Within HSE06 (partly with r2SCAN force constants) + T-matrix and Boltzmann transport, Ga on C's site in 4H-SiC (P63mc) (4H polytype, hexagonal (h) C site, charge -1, no free-carrier scattering, 1e20 defects/cm³) (remark: the same calculation in r2SCAN missed its lab check on dopants that give free carriers) is found to have a mean phonon-defect scattering rate from the mass change alone (2 THz) of 0.34 ns⁻¹, a mean phonon-defect scattering rate from the mass change alone (3 THz) of 2.1 ns⁻¹, a mean phonon-defect scattering rate from the mass change alone (4 THz) of 9.7 ns⁻¹, a mean phonon-defect scattering rate from the mass change alone (6 THz) of 150 ns⁻¹, a mean phonon-defect scattering rate from the mass change alone (8 THz) of 120 ns⁻¹ and a mean phonon-defect scattering rate from the mass change alone (12 THz) of 59 ns⁻¹. As on In's site in zinc-blende InP (F-43m) (charge +2, no free-carrier scattering, 1e20 defects/cm³) was studied in HSE06 (partly with r2SCAN force constants) + T-matrix and Boltzmann transport (remark: the same calculation in r2SCAN missed its lab check on dopants that give free carriers), where its mean phonon-defect scattering rate from the mass change alone (0.5 THz) equals 0.0055 ns⁻¹, its mean phonon-defect scattering rate from the mass change alone (1 THz) equals 0.11 ns⁻¹, its mean phonon-defect scattering rate from the mass change alone (1.5 THz) equals 0.88 ns⁻¹, its mean phonon-defect scattering rate from the mass change alone (2 THz) equals 6.2 ns⁻¹ and its mean phonon-defect scattering rate from the mass change alone (3 THz) equals 34 ns⁻¹. Within PBEsol (partly with r2SCAN force constants) + T-matrix and Boltzmann transport, a Fe atom occupying a Ga lattice site in monoclinic gallium sesquioxide (uncharged, at the octahedral gallium position, 5 unpaired e⁻, 1×10²⁰ defects per cm³) (remark: the same calculation in r2SCAN missed its lab check; leaves out scattering by the defect's spin or reorientation; the change in the bonds probably reaches beyond the atoms calculated) is found to have a mean phonon-defect scattering rate from the mass change alone (1.5 THz) of 0.019 ns⁻¹, a mean phonon-defect scattering rate from the mass change alone (2 THz) of 0.075 ns⁻¹, a mean phonon-defect scattering rate from the mass change alone (3 THz) of 0.33 ns⁻¹, a mean phonon-defect scattering rate from the mass change alone (4 THz) of 2.7 ns⁻¹ and a mean phonon-defect scattering rate from the mass change alone (6 THz) of 3.5 ns⁻¹. Within r2SCAN + T-matrix and Boltzmann transport, an In atom occupying a Ga lattice site in zincblende gallium monophosphide (F$\bar{4}$3m, No. 216) (neutral, defect concentration 1 × 10²⁰ cm⁻³) (remark: this method missed its lab check) is found to have a mean phonon-defect scattering rate from the mass change alone (0.5 THz) of 0.0039 ns⁻¹, a mean phonon-defect scattering rate from the mass change alone (1 THz) of 0.078 ns⁻¹, a mean phonon-defect scattering rate from the mass change alone (1.5 THz) of 0.59 ns⁻¹, a mean phonon-defect scattering rate from the mass change alone (2 THz) of 4.2 ns⁻¹ and a mean phonon-defect scattering rate from the mass change alone (3 THz) of 30 ns⁻¹. Within HSE06 (partly with r2SCAN force constants) + T-matrix and Boltzmann transport, a Sb atom occupying a Zn lattice site in wurtzite zinc monoxide (P6$_3$mc, No. 186) (N$_{defect}$ = 1e20 cm^-3, charge state +1, free-carrier scattering omitted) (remark: the same calculation in r2SCAN missed its lab check on dopants that give free carriers) is found to have a mean phonon-defect scattering rate from the mass change alone (1.5 THz) of 0.90 ns⁻¹, a mean phonon-defect scattering rate from the mass change alone (2 THz) of 4.5 ns⁻¹, a mean phonon-defect scattering rate from the mass change alone (3 THz) of 31 ns⁻¹ and a mean phonon-defect scattering rate from the mass change alone (4 THz) of 20 ns⁻¹. A substitutional Mg atom in elemental silicon-I (N$_{defect}$ = 1e20 cm^-3, charge state -2, free-carrier scattering omitted) was studied in HSE06 (partly with r2SCAN force constants) + T-matrix and Boltzmann transport (remark: the same calculation in r2SCAN missed its lab check on dopants that give free carriers), where its mean phonon-defect scattering rate from the mass change alone (1 THz) equals 0.00047 ns⁻¹, its mean phonon-defect scattering rate from the mass change alone (1.5 THz) equals 0.0025 ns⁻¹, its mean phonon-defect scattering rate from the mass change alone (2 THz) equals 0.0086 ns⁻¹, its mean phonon-defect scattering rate from the mass change alone (3 THz) equals 0.066 ns⁻¹, its mean phonon-defect scattering rate from the mass change alone (4 THz) equals 0.45 ns⁻¹ and its mean phonon-defect scattering rate from the mass change alone (6 THz) equals 1.1 ns⁻¹. Within r2SCAN + T-matrix and Boltzmann transport, Bi on Al's site in α-Al2O3 (R-3c) (neutral, 1e20 defects/cm³) (remark: this method missed its lab check) is found to have a mean phonon-defect scattering rate from the mass change alone (2 THz) of 6.3 ns⁻¹, a mean phonon-defect scattering rate from the mass change alone (3 THz) of 130 ns⁻¹, a mean phonon-defect scattering rate from the mass change alone (4 THz) of 520 ns⁻¹, a mean phonon-defect scattering rate from the mass change alone (6 THz) of 78 ns⁻¹, a mean phonon-defect scattering rate from the mass change alone (8 THz) of 69 ns⁻¹ and a mean phonon-defect scattering rate from the mass change alone (12 THz) of 43 ns⁻¹. Within PBEsol (partly with r2SCAN force constants) + T-matrix and Boltzmann transport, a Te atom occupying an As lattice site in zincblende indium monoarsenide (F$\bar{4}$3m, No. 216) (N$_{defect}$ = 1e20 cm^-3, charge state +1, free-carrier scattering omitted) (remark: the same calculation in r2SCAN missed its lab check on dopants that give free carriers; the host's gap nearly or wholly closes in this functional) is found to have a mean phonon-defect scattering rate from the mass change alone (0.5 THz) of 0.017 ns⁻¹, a mean phonon-defect scattering rate from the mass change alone (1 THz) of 0.68 ns⁻¹, a mean phonon-defect scattering rate from the mass change alone (1.5 THz) of 5.8 ns⁻¹ and a mean phonon-defect scattering rate from the mass change alone (2 THz) of 2.9 ns⁻¹.